Calculated properties

tetragonal CrHf2CN2 (I4/mmm, no. 139), fixed Hf2TiCN2 cell by GGA-PBEsol → density of states within about 0.2 eV of the Fermi level 0.318 states/eV per atom, spin polarisation near the Fermi level 18.27 %, largest spin moment on one atom 2.224 μB, Drude plasma energy (mean over directions) 5.307 eV, Drude plasma energy (in the basal plane) 6.099 eV, Drude plasma energy (along c) 3.177 eV
rhombohedral NbVCSi (R3m, no. 160), fixed TiNbCSi cell by AM05 → density of states within about 0.2 eV of the Fermi level 0.910 states/eV per atom, mean Fermi velocity 3.448 10⁵ m/s
Pd3Ga2Sb2 (C2/m), on the lattice of Ni3Ga2Sb2 by GGA-PBE → density of states within about 0.2 eV of the Fermi level 0.298 states/eV per atom
VCuCl2F (P2/m) by GGA-PBEsol (remark: not the ground state) → density of states within about 0.2 eV of the Fermi level 0.414 states/eV per atom, spin polarisation near the Fermi level 99.95 %, largest spin moment on one atom 2.460 μB
Mg2TlAl (F-43m), on the lattice of Mg2TlIn by r2SCAN meta-GGA → density of states within about 0.2 eV of the Fermi level 0.406 states/eV per atom
orthorhombic Ni2Co2As3P (Pmm2, no. 25) by GGA-PBE → density of states within about 0.2 eV of the Fermi level 0.621 states/eV per atom
trigonal AlGaCO (P3m1, no. 156), under an applied pressure of 5 GPa by MS2 (remark: doubtful: the average over energy may be far from the value at the Fermi level itself, and can even change the other way) → density of states within about 0.2 eV of the Fermi level 0.096 states/eV per atom
trigonal Sn2S2SeTe (P3m1, no. 156), biaxial ε∥ = -2%, (0001) plane by r2SCAN+rVV10 → density of states within about 0.2 eV of the Fermi level 0.224 states/eV per atom